{"formula": "V₃Te₂", "sg": "#139", "xc": "r2SCAN+rVV10", "formation energy [eV atom⁻¹]": -0.26}
{"formula": "MoS", "sg": "Pnma", "xc": "r2SCAN+rVV10", "formation energy [eV atom⁻¹]": -0.52}
{"formula": "SrPtSe2", "sg": "P21/c", "xc": "r2SCAN", "formation energy [eV atom⁻¹]": -1.34}
{"formula": "Sn₂GeO₆", "sg": "#162", "xc": "r2SCAN+rVV10", "formation energy [eV atom⁻¹]": -1.71}
{"formula": "Cu4O3", "sg": "I-43d", "xc": "r2SCAN", "formation energy [eV atom⁻¹]": -0.45}
{"formula": "MgSbTe₃", "sg": "#12", "case": "spin-unpolarized", "xc": "r2SCAN+rVV10", "formation energy [eV atom⁻¹]": -0.37}
{"formula": "TlPb₂O₂I", "sg": "#11", "xc": "r2SCAN+rVV10", "formation energy [eV atom⁻¹]": -1.08}
{"formula": "MgSb₅", "sg": "#12", "xc": "r2SCAN+rVV10", "formation energy [eV atom⁻¹]": 0.00}
{"formula": "LiPt₂Al", "sg": "#139", "xc": "r2SCAN", "formation energy [eV atom⁻¹]": -1.01}
{"formula": "NbVO₅", "sg": "#8", "xc": "r2SCAN", "formation energy [eV atom⁻¹]": -2.63}
{"formula": "YCuS₂", "sg": "#14", "xc": "r2SCAN+rVV10", "formation energy [eV atom⁻¹]": -1.63}
{"formula": "SrRuO₄", "sg": "#14", "xc": "r2SCAN", "formation energy [eV atom⁻¹]": -1.81}
{"formula": "NdHfAl₂", "sg": "#166", "xc": "r2SCAN", "formation energy [eV atom⁻¹]": -0.42}
{"formula": "CuAu₂GeP₂", "sg": "#2", "xc": "r2SCAN+rVV10", "formation energy [eV atom⁻¹]": -0.09}
{"formula": "Mg₂O", "sg": "#225", "xc": "r2SCAN", "formation energy [eV atom⁻¹]": -0.76}
{"formula": "ordered Mg₀.₂₅Cd₀.₅Zn₀.₂₅Te", "sg": "#121", "xc": "HSE06", "formation energy [eV atom⁻¹]": -0.70}
{"formula": "LuYMgSnO₆", "sg": "#7", "xc": "r2SCAN", "formation energy [eV atom⁻¹]": -3.09}
{"formula": "Ca₁₀(PO₄)₆S", "sg": "#147", "xc": "r2SCAN", "formation energy [eV atom⁻¹]": -3.12}
{"formula": "Sc₂MoN₄", "sg": "#63", "xc": "r2SCAN", "formation energy [eV atom⁻¹]": -1.14}
{"formula": "SrCa₂Be₆Al₃P₉", "sg": "#173", "xc": "r2SCAN", "formation energy [eV atom⁻¹]": -0.74}
{"formula": "InBS₃", "sg": "#2", "xc": "r2SCAN+rVV10", "formation energy [eV atom⁻¹]": -0.61}
{"formula": "NiTi₂V₂N₃", "sg": "#11", "xc": "r2SCAN", "formation energy [eV atom⁻¹]": -1.34}
{"formula": "Zn₂RhO₄", "sg": "#74", "xc": "r2SCAN", "formation energy [eV atom⁻¹]": -1.29}
{"formula": "Cu₅InSe₄", "sg": "#7", "xc": "r2SCAN+rVV10", "formation energy [eV atom⁻¹]": -0.26}